Computed values

gas-phase dissociation MeCpH → C5H5 (SMILES [C]1=CC=CC1) + CH3, parent molecule: 1-methylcyclopentadiene by r²SCAN-D4//ωB97X-D3(BJ) (remark: not checked against measurements) => energy required to break the bond at T = 0 K 4.26 eV
gaseous HfF3(py), name: trifluoro(pyridine)hafnium by ωB97M-V//ωB97X-D3(BJ) (remark: not checked against measurements) => IP_ad 5.54 eV
gas-phase dissociative electron attachment e⁻ + GaF3(NCMe) → GaF2(NCMe) + F⁻, NCMe: acetonitrile by ωB97M-V//ωB97X-D3(BJ) (remark: not checked against measurements) => thermochemical onset at 0 K 2.26 eV
aq. reaction forming Hf(OH)3(NH2) plus Hf(OH)4 from NH3 plus Hf(OH)3(OHf(OH)3), solutes in molecular (undissociated) form, 1 M in pure water, implicit solvation only by r²SCAN-D4/SMD//B3LYP-D4 (remark: checked against only a few measurements) => reaction Gibbs energy ΔrG at 25 °C 82.3 kJ mol⁻¹
polar orthorhombic (Pca21) ZrO2 with Ba on 3.12% of the cation sites and compensating vacancies on 1.56% of the O sites, (111) film with εxx = εyy = -2% in the film plane, one quasirandom Zr31BaO63 supercell, monodomain, index 1 for the long axis, index 3 for the polarization direction relative to fluorite by DFT (LDA) (remark: not checked against measurements) => piezoelectric modulus e33 -2.72 C/m², piezoelectric modulus e31 -1.06 C/m², piezoelectric modulus e32 -2.27 C/m², piezoelectric modulus e15 -0.11 C/m², piezoelectric modulus e24 0.70 C/m²
the gas-phase reaction Hf(OMe)4(PMe3) → Hf(OMe)4 + PMe3 by a collision-limit estimate on ωB97M-V//PBE0-D3(BJ) (remark: not checked against measurements) => log10 of an upper bound on the high-pressure rate constant in s⁻¹ at 200 °C 12.2
non-crystalline Al2O3 carrying 7.2 OH per nm² of surface, surface O atom (bonded to 3 Al; 3.0 Å below the adsorbate-free surface's top heavy atom) beside reacted HI (split into I (with no bond to the surface) and H (on O)), coverage 0.90 × 10¹⁴ cm⁻² by r²SCAN ΔSCF on r²SCAN+rVV10 geometries (remark: its lab check passed, but had no case like this; one small patch, and a learned potential made the glass; the surface is metastable, as it has a lower form; other products may be lower) => BE(O 1s) relative to E_vac of the surface prior to adsorption (single-line experimental calibration) 535.68 eV, O 1s relative binding energy (substrate line set to zero) -0.35 eV, O 1s CLS in the initial-state approximation, relative to the substrate peak -0.55 eV, relaxation contribution to the O 1s chemical shift with respect to the substrate peak 0.20 eV
Os (P63/mmc), interstitial H, under 1 bar of H2, if no compound forms by DFT (r2SCAN) => log10 of the hydrogen solubility (atoms per host atom) at 100 °C -15.8, log10 of the hydrogen solubility (atoms per host atom) at 400 °C -10.3, log10 of the hydrogen solubility (atoms per host atom) at 800 °C -7.7
zincblende SiGe, Y_{Si} defect, ordered alloy, total magnetic moment 1 μB for q = 0 and 0 μB for q = -1 by DFT (r2SCAN) (remark: such values missed their lab check) => luminescence band width at 0 K for capture of an electron by the defect with charge 0 0.06 eV
post-reactive complex for GeCl4 + Al(CH3)3 → GeCl3CH3 + Al(CH3)2Cl (ligand exchange, gas phase), singlet state by ωB97M-V//ωB97X-D3(BJ) (remark: not checked against measurements) => H − H(separated reactants) at 298 K -160.2 kJ mol⁻¹
amorphous InGaZnO4 (cooled at 3 K/ps), Ga atom (bonded to 4 O; 2.80 Å from the defect) at an O vacancy (charge 0; the missing O was bonded to 3 Ga; nearest metals Ga at 1.7 Å, Ga at 1.9 Å, Ga at 2.4 Å, Ga at 2.8 Å and Zn at 3.3 Å) by LAK on r²SCAN geometries (remark: such values missed their lab check; a learned potential made the glass) => nuclear quadrupole coupling constant C_Q of ⁷¹Ga 14.9 MHz
In-substituted wurtzite GaN (41.7% cation-site substitution), fully relaxed, single Ga28In20N48 SQS by DFT (r2SCAN) (remark: not checked against measurements) => squared thickness-mode coupling factor k_t² 2.6 %
alpha-cristobalite SiO2 (101) surface, single silanol coverage 4.9 /nm², reaction O-H* + Hf(MeCp)2Me(OMe) → O-Hf(MeCp)2(OMe)* + CH4 (first ligand exchange), 1.63 nm² surface cell by r²SCAN+rVV10 => R(H-C) in the transition-state geometry, new bond 1.35 Å, R(Hf-O) in the transition-state geometry, new bond 3.38 Å, R(O-H) in the transition-state geometry, bond broken 1.29 Å, R(Hf-C) in the transition-state geometry, bond broken 2.39 Å, lower limit of the transition-state imaginary frequency 1058 cm-1
(2×1)-reconstructed Ge(100) surface with each dimer atom capped by a single H, etch step (*Ge)2(*GeH)GeH + H2O(g) → (*Ge)2(*GeH)Ge(OH) + H2(g) (H2O replacing H), 1.28 nm² surface cell by transition-state theory on HSE06-D3(BJ)//r²SCAN+rVV10 (remark: r2SCAN+rVV10 missed its lab check on barriers) => log₁₀ of the barrier-crossing rate (s⁻¹ per free site) from the gas phase at 25 °C and 1 Torr -24.9, log₁₀ of the barrier-crossing rate (s⁻¹ per free site) from the gas phase at 250 °C and 1 Torr -13.0, log₁₀ of the barrier-crossing rate (s⁻¹ per free site) from the gas phase at 600 °C and 1 Torr -6.5, log10 of the rate constant in s⁻¹ for reaction from the adsorbed state at 25 °C -19.5, log10 of the rate constant in s⁻¹ for reaction from the adsorbed state at 250 °C -6.3
LiAl3 (Pm-3m, no. 221) by r²SCAN + defect scattering theory (remark: not checked against measurements) => off-stoichiometry residual resistivity coefficient per at.% Al excess, for Al atoms occupying Li sites at low defect concentration 1.78 micro-ohm cm, off-stoichiometry residual resistivity coefficient per at.% Li excess, for Li atoms occupying Al sites at low defect concentration 3.09 micro-ohm cm
β-silicon nitride, P_{Si}–C_{N} complex, ground-state configuration in each charge state by hybrid DFT (HSE06) (remark: not checked against measurements) => V_rel (q = +1, EF = VBM) 0.9 Å^3, relaxation volume for q = +1, EF at the CBM 3.1 Å^3
Si-N hydrolysis reaction, assisted by H2PO4⁻, in aqueous etching of silicon nitride (modeled as a Si(NH2)2F-NHSiH3 cluster), explicit solvation by 3 further H2O, 1 mol dm⁻³ etchant, by an associative mechanism by r²SCAN-D4/SMD//B3LYP-D4 (remark: this method missed its lab check) => Gibbs free energy change from the separated reactants to the fourth intermediate (an adduct) at 25 °C -37.9 kJ mol⁻¹, Gibbs energy of the fifth transition state relative to the separated reactants (Si-O forms, 25 °C) -13.6 kJ/mol, Gibbs energy change from the separated reactants to the fifth intermediate (adduct) at 25 °C -28.3 kJ mol⁻¹, free energy of the sixth intermediate, an adduct, with respect to the isolated reactants at 25 °C -48.8 kJ mol⁻¹, Gibbs energy of the seventh transition state relative to the separated reactants (H transfer, 25 °C) -48.3 kJ/mol, Gibbs free energy of intermediate 7 (adduct) relative to the separated reactants at 25 °C -56.2 kJ mol⁻¹
hafnon (hafnium silicate), Bi_{Hf} defect, ground-state configuration in each charge state by hybrid DFT (HSE06) (remark: not checked against measurements) => change in charged-state formation energy at EF = VBM, q = +1, hydrostatic ΔV/V = -1.5% 33 meV, change in charged-state formation energy at EF = VBM, q = +1, hydrostatic ΔV/V = +1.5% -34 meV, E_form(ε_biax = -2%) − E_form(ε_biax = 0), (001) plane, q = +1, EF = EV 2 meV, E_form(ε_biax = +2%) − E_form(ε_biax = 0), (001) plane, q = +1, EF = EV -11 meV, formation energy change ΔE_form at the VBM for defect charge +1 (uniaxial stress ∥ [100], -1% strain) 3 meV, formation energy change ΔE_form at the VBM for defect charge +1 (uniaxial stress ∥ [100], +1% strain) -2 meV
adsorbed AlH2Cl on Mo(110) by detailed balance with unit sticking on optB88-vdW//rev-vdW-DF2 (remark: the same calculation in rev-vdW-DF2 missed its lab check on binding energies; some starts fell apart, so it may be short-lived) => log10 of the rate constant for desorption in s⁻¹ at 200 °C -14.8, log10 of the rate constant for desorption in s⁻¹ at 300 °C -9.3, log10 of the rate constant for desorption in s⁻¹ at 400 °C -5.6
iridium (Fm-3m, no. 225), free-standing 1.16 nm thick (100) film, thickness: 6 atomic layers, adsorbate: F (ordered, top side only), coverage: 6.7 atoms/nm² by DFT (r2SCAN) (remark: not checked against measurements) => surface binding energy per adsorbed F atom with respect to ½ F2 (negative if favourable, not ZPE-corrected) -2.82 eV
beta-gallium oxide (C2/m, no. 12), N_{O}–N_{O} complex, defect charge -1, electron spin 1/2, O site with 3 bonds to Ga averaging 1.87 Å plus O site with 3 bonds to Ga averaging 1.87 Å, symmetry close to C2h by PBEsol on HSE06 geometries (remark: this charge is never the stable one) => total spin-up minus spin-down population of the Ga atoms 0.01 electrons, total spin-up minus spin-down population of the N atoms 0.92 electrons, total spin-up minus spin-down population of the O atoms 0.07 electrons
aqueous Si–Si hydrolysis of the silicon model cluster SiH2F–SiH3, associative reaction in pure water with 3 more waters included explicitly, alternative to the lowest route found by DLPNO-CCSD(T)/CBS//B3LYP-D4 plus ωB97M-V/SMD solvation (remark: this method missed its lab check) => activation free energy at 25 °C (largest rise from the reactants or any earlier minimum) 106.3 kJ mol⁻¹
H-terminated Si(110) surface, one H atop each top Si atom, after Cl substitution of 4.8 H nm⁻², 1.25 nm² surface cell by r²SCAN+rVV10 (remark: from a provisional projection) => bond-averaged Cl-Si ICOHP for added Cl atoms with Si coordination number 1 -6.86 eV, ICOBI_avg (Cl–Si) for added Cl with 1 Cl–Si bonds 0.87
monoclinic hafnium oxide, H_{i}–C_{O} complex, O site, CN = 3 (Hf), d_avg = 2.08 Å, M = 0 μB (q = +3), 1 μB (q = +2), metastable at q = +2 by DFT (r2SCAN) (remark: it has rearranged away from the named sites; one charge is never the lowest (negative U); the host also self-traps holes; such barriers missed their lab check, and real ones can be far lower) => classical hole capture barrier at charge +2 from the configuration coordinate diagram 1.70 eV
the reaction Al(CH3)3* + Ti(CH3)Cl3* → Al(CH3)3Cl* + Ti(CH3)Cl2* on Al-terminated γ-TiAl(110) by rev-vdW-DF2 (remark: this method puts whole depositions too far uphill) => ΔE_rxn (species adsorbed separately) 0.70 eV
reaction Sn(OH)3-OSn(OH)2CH3 + H3PO4 (aqueous Sn–O cleavage, tin-oxo resist cluster model), extra explicit H2O: 3, etchant: 1 mol/L, path: alternative to lowest found, mechanism: metal binds incoming group first by r²SCAN-D4/SMD//B3LYP-D4 (remark: this method missed its lab check; rough, as a constrained structure stands in for a saddle; the metal has fewer neighbors than in many solids, so may react far more easily than its film; the metal may hold too few waters; ωB97M-V's barriers on metals are below measured ones; forms with a further bridge, which can be much lower, were left out) => activation free energy at 25 °C (largest rise from the reactants or any earlier minimum) 51.0 kJ mol⁻¹
gas-phase dissociation ZnPh2⁺ → ZnPh⁺ + Ph by ωB97M-V//ωB97X-D3(BJ) (remark: not checked against measurements) => energy change on dissociation at 0 K 2.08 eV
interstitial N2 in amorphous Ga-Zn-O (Ga:Zn = 5:1), cavity-adjacent position occupied in the 0 charge state by molecular N2, both N atoms uncoordinated by metal, εF at the CBM, chemical potential taken from N2 gas by HSE06 (relaxed in HSE06) (remark: a learned potential made the glass; not checked against measurements; without dispersion; one site in one model) => formation energy at charge 0 1.34 eV
Ru2Si (Pnma, no. 62), O_{i} defect by r²SCAN + defect scattering theory (remark: not checked against measurements) => direction-averaged residual resistivity per atomic percent in the dilute limit 35.1 μΩ cm per at.%, a-axis residual resistivity per atomic percent in the dilute limit 48.9 μΩ cm per at.%, dρ_0,b/dc (c → 0) 18.6 μΩ cm per at.%, dilute-limit defect resistivity per at.% for current along c 37.6 μΩ cm per at.%
Ge-O bond cleavage in GeH3-OH by HF2⁻ in aqueous solution, explicit solvation by 3 further H2O, 1 mol dm⁻³ etchant, by an associative mechanism by DLPNO-CCSD(T)/CBS//B3LYP-D4 plus ωB97M-V/SMD solvation (remark: this method missed its lab check; rough, as its top isn't a saddle) => activation free energy at 25 °C (largest rise from the reactants or any earlier minimum) 57.8 kJ mol⁻¹, log10 of the per-bond transition state theory rate in s⁻¹ at 25 °C in 1 M etchant 2.7
4H-SiC (space group P6₃mc) in which Ga replaces 2.78% of the C atoms (1.3×10²¹ cm⁻³), periodic supercell, dopant charge state q = 0, h site next to 4 Si, undoped r2SCAN cell parameters, site point group 3m, SOC not included by HSE06 on r²SCAN geometries (remark: not checked against measurements; another form is close in energy, and other methods may prefer it; the valence band edge is ill-defined) => shift of the lowest majority-spin VBM-derived level upon doping -0.199 eV, weight of the valence band maximum (VBM) state in its lowest split level, majority spin 75 %, ΔE on doping, 2nd-lowest split VBM level (majority spin) 1.290 eV, majority-spin spectral weight of the second-lowest VBM sublevel 19 %
the reaction SiF3N(CH3)2* → N(CH3)2* + SiF3* on Co/Si-terminated CoSi(100) by rev-vdW-DF2 (remark: this method missed its lab check; the saddle is mainly another motion than the bond's breaking) => activation energy from the adsorbed reactant 0.53 eV, ETS relative to the gas-phase reactant -0.37 eV